Calculations on one Mo atom on free-standing monolayer 1H-WSe2 with a vacancy of one W and all its six Se neighbours with r2SCAN+rVV10 (remark: not checked against measurements; the empty opening is metastable; leaving the opening costs more) yield a cross-layer diffusion barrier starting at the landing site of 0.45 eV.
With r2SCAN+rVV10, we obtain for one Mn atom on a free-standing GaS monolayer missing one S atom from its upper face (remark: not checked against measurements; a trap on the path costs more to leave; from below, a trap on the path costs more to leave; leaving the opening costs more) an energy barrier for penetration through the sheet from above, measured from the landing site of 1.95 eV and an activation energy for passing through the sheet from below, starting from the landing site of 0.87 eV.
Calculations on W (single atom) / free-standing pristine 1L 1H-MoS2 with r2SCAN+rVV10 (remark: not checked against measurements; a trap on the path costs more to leave; assumes that the spin changes freely) yield a cross-layer diffusion barrier starting at the landing site of 1.58 eV.
Calculations on one Rh atom on free-standing monolayer h-BN with a single B vacancy with HSE06+rVV10 on r2SCAN+rVV10 geometries (remark: not checked against measurements; leaving the opening costs more) yield a cross-layer diffusion barrier starting at the landing site of 2.69 eV.